HSE06 gives the zirconium–hydrogen complex (Zr_{Al}–H_{i}) in wurtzite aluminium nitride (charge +1, spin 1/2, about Cs symmetry, nucleus: N with 4 Al at 1.89 to 1.90 Å, 2.29 Å from the atom with the most spin) (remark: this charge is never the stable one) a principal ¹⁴N hyperfine value (smallest in size) of 4.89 MHz, a principal ¹⁴N hyperfine value (middle in size) of 4.96 MHz, a principal ¹⁴N hyperfine value (largest in size) of 15.9 MHz and a core-polarization part of the isotropic ¹⁴N hyperfine coupling of -3.38 MHz.

r²SCAN with a full core hole predicts that an O atom (neighbours Ga at 1.83 Å (which has 4 O), Ga at 1.89 Å (4 O), Zn at 1.93 Å (4 O)) in a-GaZnO (Ga:Zn = 1:2) (pristine, quenched model 3, 1 eV broadening, energies calibrated against the measured ZnO peak) (remark: such values missed their lab check; a learned potential made the glass) has an onset of the O K-edge absorption (where the cross-section reaches 0.25 Mb) of 532.39 eV, a centroid of the O K-edge absorption (over 528 to 548 eV) of 538.88 eV, a peak energy of the O K-edge absorption (1st of 3 peaks) of 534.2 eV, a peak energy of the O K-edge absorption (2nd of 3 peaks) of 537.0 eV and a peak energy of the O K-edge absorption (3rd of 3 peaks) of 543.3 eV.

TASK gives In on Hf's site near the interface of amorphous HfO2 on amorphous InGa3Zn2O8 (0.6 Å into the amorphous HfO2 from interface 2, at a site bonded to 6 O) (remark: one site in one model; a metastable level in HSE06; the same calculation in HSE06 missed its lab check) a transition level above valence band of amorphous InGa3Zn2O8 (0/-1) of 0.15 eV.

LAK on r²SCAN geometries predicts that an O atom (bonded to 3 Ga and 1 Zn; to 2 Ga and 1 Zn without the defect; 3.81 Å from the defect) at interstitial H (charge -1; as a hydroxyl; nearest metals Zn at 2.2 Å, Zn at 2.3 Å, Ga at 2.4 Å, Ga at 2.5 Å and Zn at 2.6 Å) in a-GaZnO (Ga:Zn = 1:1) (remark: such values missed their lab check; a learned potential made the glass; metals trap two of the electrons; includes a lasting rearrangement of the glass) has a quadrupole coupling C_Q of ¹⁷O of 3.60 MHz.

PBE0-D3(BJ)/SMD//B3LYP-D4 gives the reaction in which HO2⁻ in water oxidizes the silicon–silicon bond of the Si model cluster SiH(SiH3)2-SiH3 (1 additional explicit water molecule(s), etchant 1 mol/L, stepwise oxidation) (remark: this method missed its lab check; in ωB97M-V/SMD it lies below a neighboring minimum, so is no barrier from that side; with so few waters the separated reactants lie too high, so the etchant seems too reactive) a Gibbs energy of the first transition state relative to the separated reactants (Si-O forms, 25 °C) of 31.7 kJ/mol.

r²SCAN+rVV10 on rev-vdW-DF2 geometries predicts that an ordered monolayer of the carboxylic acid C8H8O2 (R-COOH → RCOO* + H*, R = benzyl, H* on a surface anion) on bare rutile TiO2(110) (remark: not checked against measurements; sensitive to the slab's thickness; a small difference, which magnifies errors) has a reaction energy per added molecule (on going from 2.61 to 3.49 per nm², negative if favourable) of -1.5 eV.

HSE06 on r²SCAN+rVV10 geometries gives wurtzite Al0.75Sc0.25N co-doped with Si on 2.08% of cation sites and C on 2.08% of anion sites (stress-free, one Al35Sc12SiCN47 SQS, most favourable unconstrained ferroelectric reversal path identified in a cell of 48 f.u.) (remark: not checked against measurements) a switching barrier of 74.4 meV per formula unit.

PBEsol at r²SCAN's lattice predicts that the sulfur–vacancy complex (S_{As}–V_{Ga}) in CuAu-type In0.5Ga0.5As (ordered model with (001) planes alternately In and Ga (mostly random in practice), defect charge -2, symmetry Cs) has a bond length S-Ga (at the defect, 64-site cell, one k-point) of 2.363 Å.

r2SCAN predicts that an O atom (bonded to 3 Ga; 3.93 Å from the defect) at an O vacancy holding one H (charge -1; as H on metal; the missing O was bonded to 1 Ga and 2 Zn; nearest metals Zn at 1.2 Å, Zn at 1.8 Å, Ga at 1.9 Å, Zn at 3.3 Å and Ga at 3.8 Å) in a-InGaZnO4 at a low density of 5.53 g/cm³ (remark: not checked against measurements; a learned potential made the glass; it may ionize in a larger cell; metals trap two of the electrons, and in HSE06 such forms are almost never as stable as charge +1; without the cell's charged background, about 0.2 eV higher per unit of positive charge; with the core hole its sign may differ) has an initial-state O 1s binding-energy shift (relative to its element's mean in the defect-free film) of -0.16 eV and an initial-state O 1s binding-energy shift (relative to the same atom without the defect) of -0.01 eV.

r²SCAN-D4/SMD//B3LYP-D4 predicts that Ge–Se bond scission in GeH2(OH)-SeGeH3, a molecular model of GeSe, via acidic hydrolysis with H3O⁺ in water (3 added explicit waters, c(etchant) = 1 mol/L, along the associative path) (remark: this method missed its lab check; in ωB97M-V/SMD it lies below a neighboring minimum, so is no barrier from that side; probably too high, as the hydronium must stay beside the bond) has a Gibbs energy of the third transition state relative to the separated reactants (Ge-Se breaks and H transfer, 25 °C) of 66.8 kJ/mol.

LAK on r²SCAN geometries predicts that an O atom (bonded to 1 In and 3 Zn; 3.04 Å from the defect) at interstitial H (charge +1; as a hydroxyl; nearest metals Zn at 2.5 Å, Zn at 2.5 Å, Zn at 2.5 Å, Zn at 2.6 Å and Zn at 2.8 Å) in amorphous In-Ga-Zn-O (In:Ga:Zn = 5:1:6) (remark: such values missed their lab check; a learned potential made the glass; includes a lasting rearrangement of the glass) has a quadrupole coupling C_Q of ¹⁷O of -1.16 MHz.

r²SCAN on r²SCAN+rVV10 geometries gives a surface Si atom (bonded to Si and 4 Ti, and to Hf of the adsorbate; 0.2 Å below the adsorbate-free surface's top heavy atom) beside intact adsorbed HfCp(NMe2)3 on TiSi2(001) (Strukturbericht C54, clean surface) (adsorbed at an areal density of 0.64/nm²) (remark: the thin slab distorts; the surface is metastable, as it has a lower form; partly dissociated, with a bond stretched by over 18%; at best metastable, as a reacted form is lower) a Bader charge of Si (ground state) of -0.67 e and a Bader charge of Si (with the core hole, counting its charge) of -1.19 e.

r2SCAN gives an O atom (bonded to 1 In and 3 Zn; 3.34 Å from the defect) at an O vacancy holding one H (charge +1; as H on metal; the missing O was bonded to 2 In and 2 Zn; nearest metals Zn at 1.9 Å, Zn at 2.2 Å, In at 2.4 Å, In at 2.4 Å and Zn at 3.1 Å) in a-InZnO (In:Zn = 1:3) (remark: not checked against measurements; a learned potential made the glass; without the cell's charged background, about 0.2 eV higher per unit of positive charge; with the core hole its sign may differ) an initial-state O 1s binding-energy shift (relative to its element's mean in the defect-free film) of 0.06 eV and an initial-state O 1s binding-energy shift (relative to the same atom without the defect) of 0.04 eV.

RPBE at r²SCAN's lattice predicts that the oxygen–tin complex (O_{C}–Sn_{C}) in diamond (carbon) (charge -2, C1 but nearly Cs symmetry, local vibrational mode: the only one found about its light atoms, mainly a stretch of C-O) has a harmonic wavenumber of 1625 cm-1.

HSE06 on r²SCAN geometries predicts that an O atom (bonded to 2 Ga and 1 Zn; 2.86 Å from the defect) at interstitial H (charge -1; as H on metal; nearest metals Ga at 1.7 Å, Zn at 1.8 Å, Zn at 2.3 Å, Ga at 2.4 Å and Ga at 3.5 Å) in amorphous In-Ga-Zn-O (In:Ga:Zn = 1:1:2) (remark: such values missed their lab check; a learned potential made the glass; usually not the lowest form at this charge) has a quadrupole coupling C_Q of ¹⁷O of 5.57 MHz.

HSE06 (partly with r²SCAN force constants) + T-matrix gives arsenic incorporated on the carbon sublattice (As_{C}) in zinc-blende carborundum (q = +1) (remark: not checked against measurements; the defect's scattering is probably a little low; a charged defect's resonance can depend on the cell's size) a lowest resonant phonon-scattering frequency (sharp or broad, from the scattering phase shifts) of 5.5 THz.

r²SCAN+rVV10 predicts that polar orthorhombic ZrO2 (No. 29) with Al on 6.25% of cation sites, filling adjacent cation planes perpendicular to the b axis one after another, and compensating vacancies on 1.56% of O sites (mechanically free, Zr30Al2O63 cell, homogeneous polarization reversal along the pathway through the tetragonal polymorph) (remark: not checked against measurements) has an energy of the reversed state relative to the start, with the dopants left in place of -3.5 meV per formula unit and a spontaneous polarization (half the charge switched along c) of 37.0 μC/cm².

r²SCAN+rVV10 gives an uncharged 180° domain wall in a CuInP2S6-type monolayer of CuYP2S6 (started between two rows of mobile ions, two walls per 4 cells) (remark: not checked against measurements; the wall may be at a saddle, and functionals differ widely) a wall energy (negative if stripes are preferred) of -13.44 meV/Å, a wall width (from the steepest gradient between rows) of 5.3 Å and a peak polar displacement between the walls as a share of the uniform layer's of 1.04.

RPBE//rev-vdW-DF2 predicts that the reaction Zr(CH3O)(MeCp)2(CH3)(g) + 3 Al(CH3)3(g) → ZrAl3(s) + 11/3 cyclo[C(CH2)CHCHCHCH](g) + CO(g) + 25/2 H2(g) (remark: this method missed its lab check, putting depositions too far uphill) has an electronic reaction energy of 11.86 eV, a reaction free energy with each gas at 1 bar (200 °C) of 2.84 eV, a reaction free energy with each gas at 1 bar (300 °C) of 1.42 eV and a reaction free energy with each gas at 1 bar (400 °C) of -0.01 eV.

r2SCAN predicts that an O atom (bonded to 3 Ga; 2.84 Å from the defect) at an O vacancy (charge +2; the missing O was bonded to 2 Ga and 1 Zn; nearest metals Zn at 1.9 Å, Ga at 2.5 Å, Ga at 2.8 Å, Ga at 2.8 Å and Ga at 3.2 Å) in amorphous Ga-Zn oxide (Ga:Zn = 2:1) (remark: not checked against measurements; a learned potential made the glass; without the cell's charged background, about 0.2 eV higher per unit of positive charge; with the core hole its sign may differ) has an initial-state O 1s binding-energy shift (relative to its element's mean in the defect-free film) of 0.65 eV and an initial-state O 1s binding-energy shift (relative to the same atom without the defect) of 0.11 eV.

r²SCAN with semicore states gives an In atom (bonded to 6 O at 2.10 to 2.30 Å) in amorphous In-Ga-Zn oxide (In:Ga:Zn = 2:3:1) (defect-free, quenched sample 8) (remark: such values missed their lab check, which had only other elements; a learned potential made the glass) a quadrupole coupling C_Q of ¹¹⁵In of -157 MHz.

r2SCAN gives an O atom (bonded to 4 Ga; 3.93 Å from the defect) at an O vacancy (charge +2; the missing O was bonded to 3 Ga; nearest metals Ga at 2.1 Å, Ga at 2.1 Å, Ga at 2.2 Å, Ga at 3.1 Å and Ga at 3.1 Å) in amorphous Ga2O3 (remark: such values missed their lab check; a learned potential made the glass) a quadrupole coupling C_Q of ¹⁷O of 2.00 MHz and a field-gradient asymmetry η of 0.86.

r²SCAN+rVV10 gives the band of the Ru-C stretch of CH bonded to two C and Ru (one mode per cell) at the reacting site before the step O-Ru(C5H5)* + H2O + H2O → O-Ru(OH)* + CpH + H2O (earlier: RuCp2 binds at O-H and loses Cp as CpH) on α-cristobalite SiO2(101) with a single-silanol density of 4.9 nm⁻² (slab model with a cell area of 1.6 nm²) (remark: not checked against measurements; less sure, as it couples to atoms that were held) an infrared intensity (per cell, field normal to the surface) of 0.0 km/mol.

r²SCAN+rVV10 gives the band of the antisymmetric deformation of CH3 bonded to Si (mixed with the antisymmetric deformation of CH3 bonded to N; 3 modes per cell) at the reacting site after the step SiMe3(NMe2) → SiMe3* + NMe2* on uncovered MgO(100) (slab model with a cell area of 1.4 nm²) (remark: such values missed their lab check in r2SCAN+rVV10; the product may have lower forms) a harmonic wavenumber (intensity-weighted mean) of 1432 cm-1 and a harmonic wavenumber with D in place of H of 1033 cm-1.